Calculated properties

1. Fe3Co2Ir3(1 0 1) surface (P4/mmm, No. 123): r²SCAN γ_surf 2.82 J m-2
2. Hf4WMoTe4 (Cmmm): r²SCAN+rVV10 exfoliation energy 30.0 meV/Å²
3. NaLiPbSnBi6 (R3m): HSE06, intrinsic part, bands filled at 300 K spin Hall conductivity (HSE06) 709 ħ/e S/cm, SHC for spin along the spin-current direction (HSE06) 82 ħ/e S/cm
4. HgAs2O6 (P-31m, No. 162), temperature: 300: Boltzmann equation in PET-MAD, on a structure that the potential relaxed and DFT didn't directionally averaged lattice contribution to the thermal conductivity at room temperature (MLFF + BTE) 8.18 W m-1 K-1, highest principal lattice thermal conductivity at room temperature from the Peierls–Boltzmann equation with a machine-learned force field 10.52 W m-1 K-1, smallest eigenvalue of κ_lat (ML potential, phonon BTE, T = 300 K) 3.50 W m-1 K-1, κL anisotropy (max/min) at room temperature from the phonon BTE with an ML potential 3.00, isotopically pure mean κL at room temperature (MLIP, BTE) 8.21 W m-1 K-1, phonon ⟨Γ/ω⟩ at room temperature (MLIP, BTE) 1.12 %